{"formula": "cubic Sc3ZrC3O", "sg": "Pm-3m", "xc": "r2SCAN meta-GGA", "net magnetization [μB/atom]": 0.0}
{"formula": "cubic LiCa4Ga6Al6", "sg": "Im-3m", "xc": "r2SCAN meta-GGA", "net magnetization [μB/atom]": 0.0}
{"formula": "triclinic Na2ZnPbSn4", "sg": "P1", "xc": "r2SCAN meta-GGA", "net magnetization [μB/atom]": 0.0}
{"formula": "Ba4PtP2", "sg": "I-42d", "xc": "r2SCAN+rVV10", "net magnetization [μB/atom]": 0.0}
{"formula": "ZrTe3", "sg": "Cmcm", "xc": "r2SCAN+D4", "net magnetization [μB/atom]": 0.0}
{"formula": "trigonal ordered CaMg0.5Hg0.5S2", "sg": "P-3m1", "xc": "r2SCAN meta-GGA", "net magnetization [μB/atom]": 0.0}
{"formula": "tetragonal Ba3TiO5", "sg": "P4/ncc", "xc": "r2SCAN+U", "net magnetization [μB/atom]": 0.0}
{"formula": "tetragonal LiMg2Ga4", "sg": "I4/mmm", "xc": "r2SCAN meta-GGA", "net magnetization [μB/atom]": 0.0}
{"formula": "orthorhombic ZnSnP2", "sg": "Pmc2_1", "xc": "r2SCAN+rVV10", "net magnetization [μB/atom]": 0.0}
{"formula": "Tl4MgTe7", "sg": "P-421m", "xc": "r2SCAN+rVV10", "net magnetization [μB/atom]": 0.0}
{"formula": "orthorhombic Pd3CuH4", "sg": "Pbam", "xc": "r2SCAN meta-GGA", "net magnetization [μB/atom]": 0.0}
{"formula": "monoclinic Sr4AlNbO8", "sg": "P2_1/c", "xc": "r2SCAN+rVV10", "net magnetization [μB/atom]": 0.0}
{"formula": "Rb5Ge2H4", "sg": "P-1", "xc": "r2SCAN meta-GGA", "net magnetization [μB/atom]": 0.0}
{"formula": "La2SnTe7", "sg": "Cmmm", "xc": "vdW-DF-cx", "net magnetization [μB/atom]": 0.0}
{"formula": "tetragonal Cs2Cd5SnSe8", "sg": "P-42m", "xc": "r2SCAN+rVV10", "net magnetization [μB/atom]": 0.0}
{"formula": "monoclinic ordered ZnGe0.5Si0.5As2", "sg": "Pc", "xc": "HSE06 hybrid DFT", "net magnetization [μB/atom]": 0.0}
{"formula": "Ca2ZnSb2", "sg": "Pm", "xc": "r2SCAN meta-GGA", "net magnetization [μB/atom]": 0.0}
{"formula": "TiTaOs4AlSi", "sg": "P4/mmm", "xc": "HSE06 hybrid DFT", "net magnetization [μB/atom]": 0.0}
{"formula": "orthorhombic ordered W0.5Mo0.5AlB", "sg": "Amm2", "xc": "r2SCAN meta-GGA", "net magnetization [μB/atom]": 0.0}
{"formula": "tetragonal HfGe2N4", "sg": "P4_122", "xc": "HSE06 hybrid DFT", "net magnetization [μB/atom]": 0.0}
{"formula": "cubic ThZrRu2", "sg": "Fm-3m", "xc": "DFT (PBEsol)", "net magnetization [μB/atom]": 0.0}
{"formula": "Cs3AsTe3", "sg": "P213", "xc": "r2SCAN+rVV10", "net magnetization [μB/atom]": 0.0}
{"formula": "MgCdGe2P4", "sg": "I-4", "xc": "r2SCAN meta-GGA", "net magnetization [μB/atom]": 0.0}
{"formula": "trigonal La2AlI3", "sg": "P-3m1", "xc": "r2SCAN meta-GGA", "remark": "the magnetic order is undecided", "net magnetization [μB/atom]": 0.2}
{"formula": "CuTeSe", "sg": "P3m1", "xc": "vdW-DF3-opt2", "net magnetization [μB/atom]": 0.0}
{"formula": "TlNbI3Br2Cl", "sg": "P1", "xc": "r2SCAN+rVV10", "net magnetization [μB/atom]": 0.0}
{"formula": "orthorhombic Ca2Ga2O5", "sg": "Pbca", "xc": "HSE06 hybrid DFT", "net magnetization [μB/atom]": 0.0}
{"formula": "KPS2", "sg": "Cc", "xc": "r2SCAN+rVV10", "net magnetization [μB/atom]": 0.0}
{"formula": "Y5Ru2Bi", "sg": "I4/mcm", "xc": "r2SCAN+rVV10", "net magnetization [μB/atom]": 0.0}
{"formula": "tolovkite (IrSbS)", "xc": "HSE06 hybrid DFT", "net magnetization [μB/atom]": 0.0}
{"formula": "tetragonal Ca2MgSiTe", "sg": "P4/nmm", "xc": "HSE06 hybrid DFT", "net magnetization [μB/atom]": 0.0}
{"formula": "orthorhombic Sc3ZnB5", "sg": "Cmcm", "xc": "DFT (PBEsol)", "net magnetization [μB/atom]": 0.0}